When a Zn atom (bonded to 4 O at 1.91 to 2.11 Å) (the lower in coupling of 2 such) in amorphous In-Zn oxide (In:Zn = 1:5) (defect-free, quenched sample 2) is calculated with r2SCAN with semicore states (remark: such values missed their lab check; a learned potential made the glass), the quadrupole coupling C_Q of ⁶⁷Zn is -19.8 MHz. When polar orthorhombic (Pca21) ZrO2 with Cr on 12.5% of the cation sites and compensating vacancies on 3.12% of the O sites (stress-free, one quasi-random Zr28Cr4O62 cell, lowest unconstrained path found for polarization reversal in 32 formula units) is calculated with HSE06 on r2SCAN+rVV10 geometries (remark: not checked against measurements; the saddle is unconfirmed), the switching barrier is 43.9 meV per formula unit. We ran optB88-vdW//rev-vdW-DF2 on the reaction CHNH2* → CNH2* + H* on Ni-terminated δ-Ni2Si(100) (axes b < a < c) (remark: the same calculation in rev-vdW-DF2 missed its lab check) and found that its activation barrier from the adsorbed reactant is 0.83 eV. When dissociative electron attachment to gas-phase Ta(SiCl3)Cl4 forming SiCl3⁻ and TaCl4 is calculated with B2GP-PLYP-D3(BJ)//ωB97X-D3(BJ) (remark: not checked against measurements), the thermochemical threshold energy at 0 K is -0.65 eV. When polar orthorhombic (Pca21) Hf0.5Zr0.5O2 with La on 6.25% of the cation sites and compensating vacancies on 1.56% of the O sites ((111) film at +2% biaxial strain, one quasi-random Hf15Zr15La2O63 cell, uniform polarization reversal with oxygen crossing the cation planes, through Pbcm) is calculated with DFT (PBEsol) (remark: the same calculation in r2SCAN+rVV10 missed its lab check; real films switch at far lower fields), the intrinsic coercive field from the path's steepest slope (forward) is 17.8 MV/cm and the intrinsic coercive field from the path's steepest slope (backward) is 16.5 MV/cm. When a w-GaN(0001) capacitor (Pd(111) electrodes, shorted, V = 0) (idealized single-domain stack with sharp interfaces, film of 8 cation planes, its in-plane lattice imposed on cubic close-packed Pd) is calculated with LDA on r2SCAN+rVV10 geometries (remark: the same calculation in r2SCAN+rVV10 missed its lab check; includes any change in the interface's bonding), the change in the electron barrier on polarization switching (pointing away from the electrode minus toward it) is 0.23 eV. We ran scalar-relativistic r2SCAN on a neutral Ge atom interacting with a neutral W atom in vacuum (lowest-lying state found, unrestricted orbitals) and found that its expectation value of S² (0.8 Å apart) is 0.00, its expectation value of S² (0.9 Å apart) is 0.00, its expectation value of S² (1 Å apart) is 0.00, its expectation value of S² (1.1 Å apart) is 2.01, its expectation value of S² (1.2 Å apart) is 2.01 and its expectation value of S² (1.3 Å apart) is 2.61. When MoCl5 on an otherwise clean Cu(111) surface (intact molecule, surface coverage 1.14 nm^-2) is calculated with r2SCAN+rVV10, the shortest bond from adsorbate Mo to surface Cu is 2.61 Å, the shortest bond from adsorbate Cl to surface Cu is 2.33 Å and the largest change in Mo-Cl bond length on adsorption is 0.309 Å. We ran rev-vdW-DF2 on r2SCAN+rVV10 geometries on the reaction Ta-O + NH3 → Ta-NH2 + H-O of one molecule with one Ta-O bond in amorphous Ta2O5 network (for one 2.04 Å Ta–O bond chosen for its low-energy transition state, attacked Ta coordinated by 6 O, leaving O by 2 Ta, Ta–O–Ta angle 159°) (remark: the same calculation in r2SCAN+rVV10 missed its lab check on reaction energies; a learned potential made the glass; other bonds change too; the search is unsure in glasses with a metal; the attacked bond doesn't fully break; includes a lasting rearrangement of the glass) and found that its reaction energy (from the free gas and the empty glass, negative if favourable) is -0.04 eV. We ran r2SCAN+rVV10//rev-vdW-DF2 on an adlayer of N(CH3)2 on Mo/N-terminated β-Mo2N(001) (1.08 nm² cell) (remark: not checked against measurements) and found that its mean formation energy per adsorbate (0.9 per nm², against CH4(g), NH3(g) and H2(g)) is 0.91 eV, its mean formation energy per adsorbate (1.9 per nm², against CH4(g), NH3(g) and H2(g)) is 0.91 eV, its mean formation energy per adsorbate (2.8 per nm², against CH4(g), NH3(g) and H2(g)) is 0.94 eV, its mean formation energy per adsorbate (3.7 per nm², against CH4(g), NH3(g) and H2(g)) is 0.93 eV, its mean formation energy per adsorbate (4.6 per nm², against CH4(g), NH3(g) and H2(g)) is 1.04 eV and its mean formation energy per adsorbate (5.6 per nm², against CH4(g), NH3(g) and H2(g)) is 1.19 eV. We ran r2SCAN meta-GGA on an O atom (bonded to 1 Ga and 3 Zn; 3.51 Å from the defect) at an O vacancy (charge 0; the missing O was bonded to 2 In and 2 Zn; nearest metals In at 1.5 Å, Zn at 2.3 Å, In at 2.3 Å, Zn at 3.3 Å and Ga at 3.4 Å) in a-InGaZnO4 (low density, 5.24 g/cc) (remark: not checked against measurements; a learned potential made the glass; with the core hole its sign may differ) and found that its initial-state O 1s binding-energy shift (relative to its element's mean in the defect-free film) is 0.12 eV and its initial-state O 1s binding-energy shift (relative to the same atom without the defect) is 0.10 eV. We ran PBE0-D3(BJ)//ωB97X-D3(BJ) on gaseous GaH3(OMe2) (name: (dimethyl ether)trihydridogallium) (remark: not checked against measurements) and found that its vertical ionization energy is 9.81 eV and its adiabatic ionization energy is 8.75 eV. We ran r2SCAN ΔSCF on r2SCAN+rVV10 geometries on a surface Ti atom (bonded to H and 5 N; 0.1 Å below the adsorbate-free surface's top heavy atom; one of 2 alike) beside intact adsorbed SiH3(NiPr2) on bare (100) face of TiN (coverage 0.86 × 10¹⁴ cm⁻²) (remark: its lab check passed, but had no case like this; its calibration, in a metal, may not carry over) and found that its core-level Ti 2p3/2 binding energy (from the Fermi level, calibrated to one measured line) is 454.79 eV. We ran rev-vdW-DF2 on NiCp2 adsorbed on Ru(0001), with a quarter layer of O in hcp hollows (2×2) (intact molecule, surface coverage 0.99 nm^-2) (remark: not checked against measurements; partly dissociated, with a bond stretched by over 18%) and found that its adsorption energy (negative if bound) is -1.43 eV. When a surface Si atom (bonded to 3 Co and 2 Si, and to F of the adsorbate; 0.1 Å below the adsorbate-free surface's top heavy atom) beside reacted MoF6 (split into F4Mo (on Co and Si) and 2 × F (on Si)) on adsorbate-free CoSi2(111) cut to expose an intact Si-Co-Si sandwich layer (coverage 0.91 × 10¹⁴ cm⁻²) is calculated with r2SCAN on r2SCAN+rVV10 geometries (remark: other products may be lower), the Bader charge of Si (ground state) is 1.10 e and the Bader charge of Si (with the core hole, counting its charge) is 0.36 e. We ran optB88-vdW//r2SCAN+rVV10 on the reaction Si-H* + Hf(NMe2)4 → Si-NMe2* + HfH(NMe2)3 (Hf(NMe2)4 = tetrakis(dimethylamido)hafnium) at a full inhibitor layer of butylphosphonic acid (bound by BuPO3H2 + H* → PC4H10O3* + H2; 5.1 per nm²) on Si(100)-2×1:H, with a single H on every dimer atom (cell footprint 1.18 nm²) (remark: not checked against measurements; a surface atom is drawn up, over an unknown barrier; from a constrained structure, not a true saddle; other bonds change too) and found that its transition-state energy (relative to the separated reactants) is 4.62 eV and its activation barrier (from the adsorbed state) is 5.60 eV.